{"formula": "(100)-oriented TiO2/SnO2 superlattice in the rutile structure", "case": "cation planes alternating 7 then 1, stress-free, P2, ideal parent rutile axes, single domain at 0 K, constant-strain (clamped)", "xc": "PBEsol", "remark": "the same calculation in r2SCAN+rVV10 missed its lab check; the rutile cell can't hold a distortion that may lower it; functionals disagree on whether it's polar; the cell is polar, so this may be a frozen ferroelectric's response; undoped rutile TiO2 comes out much too soft", "permittivity between fields of ±1 MV/cm (normal to the layers)": 74.4, "polarization induced by 1 MV/cm (normal to the layers) [μC/cm²]": 6.50, "energy density stored at 1 MV/cm (normal to the layers) [J/cm³]": 3.24}
{"formula": "(101)-oriented TiO2/ZrO2 superlattice in the rutile structure", "case": "P21/c, 2:2 cation planes per period, zero-stress geometry, ideal rutile frame, monodomain, fixed strain, 0 K", "xc": "r2SCAN+rVV10 with PBEsol's Born charges and ε∞", "remark": "this method missed its lab check; undoped rutile TiO2 comes out much too soft", "permittivity between fields of ±1 MV/cm (normal to the layers)": 60.0, "polarization induced by 1 MV/cm (normal to the layers) [μC/cm²]": 5.22, "energy density stored at 1 MV/cm (normal to the layers) [J/cm³]": 2.60}
{"formula": "(Y + Mo)-doped rutile TiO2 (16-f.u. cell, Ti sites substituted with 2 Y and 1 Mo)", "case": "most stable of the configurations considered, sp. gr. P1, a ≤ b (ideal rutile axes), single domain at 0 K, cell fixed at its stress-free shape and volume", "xc": "r2SCAN+rVV10 with PBEsol's Born charges and ε∞", "remark": "this method missed its lab check; the rutile cell is partly reconstructed; the rutile cell can't hold a distortion that may lower it; seems to include a switch that may be irreversible; the cell is polar, so this may be a frozen ferroelectric's response; undoped rutile TiO2 comes out much too soft", "permittivity between fields of ±1 MV/cm (along c)": 276, "polarization induced by 1 MV/cm (along c, in the stiffer sense) [μC/cm²]": 13.97, "energy density stored at 1 MV/cm (along c, in the stiffer sense) [J/cm³]": 6.78, "polarization induced by 1 MV/cm (along c, in the softer sense) [μC/cm²]": 34.72, "energy density stored at 1 MV/cm (along c, in the softer sense) [J/cm³]": 12.69}
{"formula": "anatase TiO2 supercell of 16 formula units with 1 B and 1 Ta substituting for Ti", "case": "most stable of the configurations tested, unstressed P1 structure, axes as in ideal anatase with a ≤ b, single-domain constant-strain values at 0 K", "xc": "r2SCAN+rVV10 with PBEsol's Born charges and ε∞", "remark": "this method missed its lab check; the cell is polar, so this may be a frozen ferroelectric's response", "permittivity between fields of ±1 MV/cm (along b)": 51.3, "polarization induced by 1 MV/cm (along b, in the stiffer sense) [μC/cm²]": 4.43, "energy density stored at 1 MV/cm (along b, in the stiffer sense) [J/cm³]": 2.20, "polarization induced by 1 MV/cm (along b, in the softer sense) [μC/cm²]": 4.47, "energy density stored at 1 MV/cm (along b, in the softer sense) [J/cm³]": 2.23}
{"formula": "BaTiO3-based perovskite alloy with 1 Sc on the Ti sublattice and 1 F on the O sublattice per 8 formula units", "case": "single-domain Cm phase, lowest-energy configuration sampled, clamped at its stress-free lattice, 0 K, pseudocubic axes ordered a ≤ b ≤ c", "xc": "r2SCAN+rVV10 with PBEsol's Born charges and ε∞", "remark": "this method missed its lab check; seems to include a switch that may be irreversible; the cell is polar, so this may be a frozen ferroelectric's response", "permittivity between fields of ±1 MV/cm (along b)": 217, "polarization induced by 1 MV/cm (along b, in the stiffer sense) [μC/cm²]": 3.79, "energy density stored at 1 MV/cm (along b, in the stiffer sense) [J/cm³]": 1.80, "polarization induced by 1 MV/cm (along b, in the softer sense) [μC/cm²]": 34.38, "energy density stored at 1 MV/cm (along b, in the softer sense) [J/cm³]": 5.00}
{"formula": "perovskite KTaO3:Na (1 Na_K per 8 f.u.)", "case": "stress-free, space group Pm-3m, pseudocubic axes a ≤ b ≤ c, single domain at 0 K and fixed strain", "xc": "PBEsol", "remark": "the same calculation in r2SCAN+rVV10 missed its lab check; the soft mode is very sensitive to the pseudopotentials", "permittivity between fields of ±1 MV/cm (along c)": 159, "polarization induced by 1 MV/cm (along c) [μC/cm²]": 13.95, "energy density stored at 1 MV/cm (along c) [J/cm³]": 5.03}
{"formula": "Sc-doped rock-salt MgO (2 Sc replacing Mg, 1 Mg vacancy, 16 formula units)", "case": "lowest arrangement found, stress-free, space group Fmm2, pseudocubic axes a ≤ b ≤ c, single domain at 0 K and fixed strain", "xc": "r2SCAN+rVV10 with PBEsol's Born charges and ε∞", "remark": "not checked against measurements; r2SCAN+rVV10 misses the rise in permittivity seen in real (Be,Mg)O films", "permittivity between fields of ±1 MV/cm (along c)": 11.7, "polarization induced by 1 MV/cm (along c) [μC/cm²]": 0.95, "energy density stored at 1 MV/cm (along c) [J/cm³]": 0.47}
{"formula": "rock-salt MgO with 4 Sc for Mg and 2 Mg vacancies in 16 formula units", "case": "lowest arrangement found, stress-free, space group C2/m, pseudocubic axes a ≤ b ≤ c, single domain at 0 K and fixed strain", "xc": "r2SCAN+rVV10 with PBEsol's Born charges and ε∞", "remark": "not checked against measurements; r2SCAN+rVV10 misses the rise in permittivity seen in real (Be,Mg)O films", "permittivity between fields of ±1 MV/cm (along b)": 13.0, "polarization induced by 1 MV/cm (along b) [μC/cm²]": 1.06, "energy density stored at 1 MV/cm (along b) [J/cm³]": 0.53}
{"formula": "SrTiO3-based perovskite alloy with 4 Ca on the Sr sublattice and 4 Hf on the Ti sublattice per 8 formula units", "case": "one special quasirandom structure, stress-free geometry, space group P1, pseudocubic a ≤ b ≤ c, mechanically clamped single domain at 0 K", "xc": "LDA", "remark": "the same calculation in r2SCAN+rVV10 missed its lab check; the perovskite cell's tilts and polarity may come from its cation order; the cell is polar, so this may be a frozen ferroelectric's response; omits the quantum motion that keeps real SrTiO3 non-polar", "permittivity between fields of ±1 MV/cm (along a)": 82.6, "polarization induced by 1 MV/cm (along a, in the stiffer sense) [μC/cm²]": 5.55, "energy density stored at 1 MV/cm (along a, in the stiffer sense) [J/cm³]": 2.55, "polarization induced by 1 MV/cm (along a, in the softer sense) [μC/cm²]": 8.89, "energy density stored at 1 MV/cm (along a, in the softer sense) [J/cm³]": 3.96}
{"formula": "NaCl-type MgO supercell (16 f.u.) with 1 Zr and 2 Li substituting for Mg", "case": "single-domain Cm phase, lowest-energy configuration sampled, clamped at its stress-free lattice, 0 K, pseudocubic axes ordered a ≤ b ≤ c", "xc": "LDA", "remark": "not checked against measurements; r2SCAN+rVV10 misses the rise in permittivity seen in real (Be,Mg)O films", "permittivity between fields of ±1 MV/cm (along b)": 12.0, "polarization induced by 1 MV/cm (along b) [μC/cm²]": 0.97, "energy density stored at 1 MV/cm (along b) [J/cm³]": 0.49}
{"formula": "8-formula-unit perovskite BaTiO3 cell containing 1 Mg and 1 W in place of Ti atoms", "case": "single-domain Cm phase, lowest-energy configuration sampled, clamped at its stress-free lattice, 0 K, pseudocubic axes ordered a ≤ b ≤ c", "xc": "LDA", "remark": "the same calculation in r2SCAN+rVV10 missed its lab check; seems to include a switch that may be irreversible; the cell is polar, so this may be a frozen ferroelectric's response", "permittivity between fields of ±1 MV/cm (along b)": 177, "polarization induced by 1 MV/cm (along b, in the stiffer sense) [μC/cm²]": 6.76, "energy density stored at 1 MV/cm (along b, in the stiffer sense) [J/cm³]": 2.97, "polarization induced by 1 MV/cm (along b, in the softer sense) [μC/cm²]": 24.34, "energy density stored at 1 MV/cm (along b, in the softer sense) [J/cm³]": 2.75}
{"formula": "CaTiO3-based perovskite alloy with 1 Sr on the Ca sublattice and 1 Hf on the Ti sublattice per 8 formula units", "case": "one special quasirandom structure, stress-free geometry, space group P1, pseudocubic a ≤ b ≤ c, mechanically clamped single domain at 0 K", "xc": "PBEsol", "remark": "the same calculation in r2SCAN+rVV10 missed its lab check; the perovskite cell's tilts and polarity may come from its cation order; the cell is polar, so this may be a frozen ferroelectric's response; r2SCAN+rVV10 overestimates undoped CaTiO3's permittivity", "permittivity between fields of ±1 MV/cm (along a)": 173, "polarization induced by 1 MV/cm (along a, in the stiffer sense) [μC/cm²]": 14.48, "energy density stored at 1 MV/cm (along a, in the stiffer sense) [J/cm³]": 5.19, "polarization induced by 1 MV/cm (along a, in the softer sense) [μC/cm²]": 16.06, "energy density stored at 1 MV/cm (along a, in the softer sense) [J/cm³]": 4.68}
{"formula": "perovskite SrTiO3 with 3 Nd for Sr and 3 Al for Ti in 8 formula units", "case": "one quasi-random cell, stress-free, space group P1, pseudocubic axes a ≤ b ≤ c, single domain at 0 K and fixed strain", "xc": "LDA", "remark": "the same calculation in r2SCAN+rVV10 missed its lab check; the cell is polar, so this may be a frozen ferroelectric's response; omits the quantum motion that keeps real SrTiO3 non-polar", "permittivity between fields of ±1 MV/cm (along b)": 83.8, "polarization induced by 1 MV/cm (along b, in the stiffer sense) [μC/cm²]": 6.79, "energy density stored at 1 MV/cm (along b, in the stiffer sense) [J/cm³]": 3.18, "polarization induced by 1 MV/cm (along b, in the softer sense) [μC/cm²]": 7.87, "energy density stored at 1 MV/cm (along b, in the softer sense) [J/cm³]": 3.80}
{"formula": "(001) superlattice composed of the perovskites SrTiO3 and LaScO3", "case": "1/1 superlattice, fully relaxed, space group Pc, pseudocubic axes with a ≤ b, single domain, 0 K, clamped strain", "xc": "r2SCAN+rVV10 with PBEsol's Born charges and ε∞", "remark": "this method missed its lab check; the cell is polar, so this may be a frozen ferroelectric's response; omits the quantum motion that keeps real SrTiO3 non-polar", "permittivity between fields of ±1 MV/cm (normal to the layers)": 36.7, "polarization induced by 1 MV/cm (normal to the layers, in the stiffer sense) [μC/cm²]": 3.15, "energy density stored at 1 MV/cm (normal to the layers, in the stiffer sense) [J/cm³]": 1.56, "polarization induced by 1 MV/cm (normal to the layers, in the softer sense) [μC/cm²]": 3.17, "energy density stored at 1 MV/cm (normal to the layers, in the softer sense) [J/cm³]": 1.58}
{"formula": "rutile TiO2 supercell (16 formula units) containing 1 interstitial H plus 1 B substituting for Ti", "case": "most stable of the configurations considered, sp. gr. P1, a ≤ b (ideal rutile axes), single domain at 0 K, cell fixed at its stress-free shape and volume", "xc": "LDA", "remark": "the same calculation in r2SCAN+rVV10 missed its lab check; the rutile cell can't hold a distortion that may lower it; the cell is polar, so this may be a frozen ferroelectric's response; undoped rutile TiO2 comes out much too soft", "permittivity between fields of ±1 MV/cm (along c)": 143, "polarization induced by 1 MV/cm (along c, in the stiffer sense) [μC/cm²]": 12.33, "energy density stored at 1 MV/cm (along c, in the stiffer sense) [J/cm³]": 5.99, "polarization induced by 1 MV/cm (along c, in the softer sense) [μC/cm²]": 12.73, "energy density stored at 1 MV/cm (along c, in the softer sense) [J/cm³]": 6.24}
{"formula": "Be-doped rock-salt CaO (8 Be replacing Ca in 16 formula units)", "case": "one special quasirandom structure, stress-free geometry, space group P1, pseudocubic a ≤ b ≤ c, mechanically clamped single domain at 0 K", "xc": "LDA", "remark": "not checked against measurements; the rock-salt cell is probably only metastable; the rock-salt cell is partly reconstructed", "permittivity between fields of ±1 MV/cm (along c)": 11.7, "polarization induced by 1 MV/cm (along c) [μC/cm²]": 0.95, "energy density stored at 1 MV/cm (along c) [J/cm³]": 0.47}
{"formula": "(Ga + W)-doped rutile TiO2 (16-f.u. cell, Ti sites substituted with 2 Ga and 1 W)", "case": "most stable configuration found, relaxed to zero stress, Fmm2, undistorted rutile axes a ≤ b, single-domain at 0 K, fixed strain", "xc": "LDA", "remark": "the same calculation in r2SCAN+rVV10 missed its lab check; undoped rutile TiO2 comes out much too soft", "permittivity between fields of ±1 MV/cm (along b)": 132, "polarization induced by 1 MV/cm (along b) [μC/cm²]": 11.63, "energy density stored at 1 MV/cm (along b) [J/cm³]": 5.36}
{"formula": "perovskite SrHfO3:Cd (1 Cd_Sr per 8 f.u.)", "case": "fully relaxed, space group P-4m2, pseudocubic a ≤ b ≤ c, single-domain response at constant strain, 0 K", "xc": "PBEsol", "remark": "not checked against measurements", "permittivity between fields of ±1 MV/cm (along c)": 48.2, "polarization induced by 1 MV/cm (along c) [μC/cm²]": 4.18, "energy density stored at 1 MV/cm (along c) [J/cm³]": 2.03}
{"formula": "CaTiO3-based perovskite alloy with 4 Na on the Ca sublattice and 4 Nb on the Ti sublattice per 8 formula units", "case": "one special quasirandom structure, stress-free geometry, space group P1, pseudocubic a ≤ b ≤ c, mechanically clamped single domain at 0 K", "xc": "r2SCAN+rVV10 with PBEsol's Born charges and ε∞", "remark": "this method missed its lab check; the perovskite cell's tilts and polarity may come from its cation order; seems to include a switch that may be irreversible; the cell is polar, so this may be a frozen ferroelectric's response; r2SCAN+rVV10 overestimates undoped CaTiO3's permittivity", "permittivity between fields of ±1 MV/cm (along a)": 180, "polarization induced by 1 MV/cm (along a, in the stiffer sense) [μC/cm²]": 10.84, "energy density stored at 1 MV/cm (along a, in the stiffer sense) [J/cm³]": 4.84}
{"formula": "perovskite NaTaO3", "case": "(110) film at 0% biaxial strain, space group P-1, pseudocubic axes a ≤ b, single domain at 0 K and fixed strain", "xc": "PBEsol", "remark": "the same calculation in r2SCAN+rVV10 missed its lab check; the soft mode is very sensitive to the pseudopotentials", "permittivity between fields of ±1 MV/cm (normal to the film)": 140, "polarization induced by 1 MV/cm (normal to the film) [μC/cm²]": 12.29, "energy density stored at 1 MV/cm (normal to the film) [J/cm³]": 5.57}
{"formula": "rock-salt MgO with 1 B for Mg and 1 N for O in 16 formula units", "case": "lowest arrangement found, stress-free, space group Cm, pseudocubic axes a ≤ b ≤ c, single domain at 0 K and fixed strain", "xc": "PBEsol", "remark": "not checked against measurements; r2SCAN+rVV10 misses the rise in permittivity seen in real (Be,Mg)O films", "permittivity between fields of ±1 MV/cm (along c)": 10.7, "polarization induced by 1 MV/cm (along c) [μC/cm²]": 0.86, "energy density stored at 1 MV/cm (along c) [J/cm³]": 0.43}
{"formula": "(001) rs-MgO/rs-ZnO SL", "case": "1/1 stacking of cation planes, stress-free, space group P4/mmm, pseudocubic axes a ≤ b, single domain, 0 K, fixed strain", "xc": "r2SCAN+rVV10 with PBEsol's Born charges and ε∞", "remark": "not checked against measurements; r2SCAN+rVV10 misses the rise in permittivity seen in real (Be,Mg)O films", "permittivity between fields of ±1 MV/cm (normal to the layers)": 14.4, "polarization induced by 1 MV/cm (normal to the layers) [μC/cm²]": 1.19, "energy density stored at 1 MV/cm (normal to the layers) [J/cm³]": 0.59}
{"formula": "perovskite SrZrO3 with 1 Zn for Zr and 2 Ta for Zr in 8 formula units", "case": "lowest arrangement found, stress-free, space group P-1, pseudocubic axes a ≤ b ≤ c, single domain at 0 K and fixed strain", "xc": "PBEsol", "remark": "not checked against measurements", "permittivity between fields of ±1 MV/cm (along b)": 43.9, "polarization induced by 1 MV/cm (along b) [μC/cm²]": 3.80, "energy density stored at 1 MV/cm (along b) [J/cm³]": 1.89}